According to PBEsol+SOC, tetragonal N5 O1 V6 in I4/mmm (cell parameters taken from Nb6ON5) has a calculated E_gap of 0.00 eV.
According to r2SCAN+D3(BJ), monoclinic Ag1 F6 S16 Sb1 in C2/c (remark: without LO-TO splitting) has a highest optical phonon frequency at Γ of 647 cm-1.
At the HSE level, trigonal Ca2 H2 O3 in P-3m1 (uniaxially strained by +1.6% along [11-20], zero transverse strain) (remark: doubtful) shows a hole conductivity effective mass (directional harmonic mean) of 1.592 m_e.
According to HSE, Cd2Zn3Se5 in I-4m2 (+3.6% biaxial strain in the (001) plane) has a cell volume per atom of 26.0 A^3/atom.